Simulation summary

Al$_2$AsSb in R3m, No. 160 by LDA => mean atomic volume 25.6 Å^3/atom